Calculated properties

* amorphous HfO2 with 6.7 OH per nm², reaction O-[C3H9Si]* + HfI4 → O-HfI3* + [C3H9Si]I at a full inhibitor layer of (dimethylamino)trimethylsilane (bound by SiMe3(NMe2) + H* → SiC3H9* + C2H7N; 2.5 per nm²), 1.19 nm² cell: r²SCAN+rVV10 (remark: one patch of a glass that a learned potential made) reacting Si-I distance at the transition state 3.03 Å, reacting Hf-O distance at the transition state 1.98 Å, reacting Si-O distance at the transition state 2.18 Å, reacting Hf-I distance at the transition state 2.85 Å
* pristine Ru(0001), reaction Ru(tmm)(CO)3 → Ru(tmm)(CO)2* + CO* (Ru(tmm)(CO)3 = tricarbonyl(trimethylenemethane)ruthenium) at a full inhibitor layer of pinacolborane (bound by HBpin → BC6H12O2* + ½ H2; 2.5 per nm²), less one molecule per cell,, A = 1.57 nm², P = 10 Pa: transition-state theory on rev-vdW-DF2//r²SCAN+rVV10 (remark: not checked against measurements; from a constrained structure, not a true saddle; the product can fall back, so it assumes a further step that takes 1 s; with estimated vibrations) log10 of the net rate per site in s⁻¹, ignoring competing reactions (150 °C) 2.3, log10 of the net rate per site in s⁻¹, ignoring competing reactions (250 °C) 1.9, log10 of the net rate per site in s⁻¹, ignoring competing reactions (350 °C) 1.6
* bare W(110), reaction [C6H6N]* + HfCpCl3 → Cl* + [C6H6N]Hf(C5H5)Cl2* (HfCpCl3 = trichloro(cyclopentadienyl)hafnium) at a full inhibitor layer of aniline (bound by aniline → C6H6N* + ½ H2; 2.7 per nm²), 1.48 nm² cell, gas at 10 Pa: transition-state theory on optB88-vdW//r²SCAN+rVV10 (remark: not checked against measurements; an unconfirmed saddle; with estimated vibrations) log10 of the rate constant of the reaction from the adsorbed state in s⁻¹ (250 °C) 7.6
* clean TiN(100) surface, reaction Ru(EtCp)(NC4H4) → C11H12NRu* + H* (by C-H scission, on the surface's metal atoms; Ru(EtCp)(NC4H4) = (ethylcyclopentadienyl)(pyrrolyl)ruthenium) at a full inhibitor layer of butanethiol (bound by BuSH → C4H9S* + ½ H2; 5.6 per nm²), A = 1.78 nm², P = 10 Pa: transition-state theory on optB88-vdW//r²SCAN+rVV10 (remark: not checked against measurements; a structure isn't fully relaxed; from a constrained structure, not a true saddle; its electronic state is in doubt; the final products' energy is unknown; the inhibitors move aside, over an unknown barrier; the reference layer relaxed to a lower form; with estimated vibrations) log10 of the net rate per site in s⁻¹, ignoring competing reactions (150 °C) -68.7, log10 of the net rate per site in s⁻¹, ignoring competing reactions (250 °C) -55.8, log10 of the net rate per site in s⁻¹, ignoring competing reactions (350 °C) -46.9
* bare Cu(111), tetraisopropoxohafnium adsorbed on a full inhibitor layer of acetic acid (bound by AcOH → C2H3O2* + ½ H2; 6.7 per nm²), 1.48 nm² cell: rev-vdW-DF2//r²SCAN+rVV10 (remark: not checked against measurements) molecular adsorption energy (negative if bound) -0.67 eV
* amorphous SiO2 with 4.1×10¹⁴ OH/cm², bis(N,N'-diisopropylacetamidinato)cobalt adsorbed on a full inhibitor layer of (dimethylamino)trimethylsilane (bound by SiMe3(NMe2) + H* → SiC3H9* + C2H7N; 2.8 per nm²), less one molecule per cell,, A = 1.45 nm², P = 10 Pa: transition-state theory on optB88-vdW//r²SCAN+rVV10 (remark: not checked against measurements; one patch of a glass that a learned potential made; the slab has a lower form; with estimated vibrations) log10 of the equilibrium fractional coverage by the intact molecule, ignoring reactions (250 °C) -5.3
* hydroxylated wurtzite ZnO(0001) (5.6 bridging OH/nm²), reaction O-H* + Ru(EtCp)2 → O-Ru(EtCp)* + EtCpH (Ru(EtCp)2 = bis(ethylcyclopentadienyl)ruthenium) at a full inhibitor layer of aniline (bound by aniline + OH* → C6H6N* + H2O; 4.9 per nm²), A = 1.44 nm², P = 10 Pa: transition-state theory on rev-vdW-DF2//r²SCAN+rVV10 (remark: not checked against measurements; from a constrained structure, not a true saddle; the polar slab has an unscreened field; with estimated vibrations) log10 of the rate constant of the reaction from the adsorbed state in s⁻¹ (250 °C) -78.3
* amorphous Si3N4 with 4.3 NH2 and 4.3 NH per nm², reaction [C7H5O2]* + Hf(NMe2)4 → NMe2* + [C7H5O2]Hf(NMe2)3 (Hf(NMe2)4 = tetrakis(dimethylamido)hafnium) at a full inhibitor layer of benzoic acid (bound by PhCOOH + NH2* → C7H5O2* + NH3; 4.3 per nm²), 1.16 nm² cell: HSE06-D3(BJ)//r²SCAN+rVV10 (remark: not checked against measurements; from a constrained structure, not a true saddle; its edge-sharing tetrahedra may be unusually reactive; one patch of a glass that a learned potential made; the slab has a lower form) transition-state energy (relative to the separated reactants) 9.26 eV, activation barrier (from the adsorbed state) 10.06 eV
* amorphous Al2O3 with 7.2×10¹⁴ OH/cm², reaction O-H* + MoO2(acac)2 → O-MoO2(acac)* + Hacac (MoO2(acac)2 = bis(acetylacetonato)dioxomolybdenum) at a full inhibitor layer of aniline (bound by aniline + OH* → C6H6N* + H2O; 4.5 per nm²), less one molecule per cell,, A = 1.11 nm², P = 10 Pa: transition-state theory on rev-vdW-DF2//r²SCAN+rVV10 (remark: not checked against measurements; a higher saddle may lie on the way; crowded by its periodic images; from a constrained structure, not a true saddle; one patch of a glass that a learned potential made; the slab has a lower form; the top may be a constrained point on the way into the layer; with estimated vibrations) log10 of the net rate per site in s⁻¹, ignoring competing reactions (150 °C) -42.3, log10 of the net rate per site in s⁻¹, ignoring competing reactions (250 °C) -35.1, log10 of the net rate per site in s⁻¹, ignoring competing reactions (350 °C) -30.1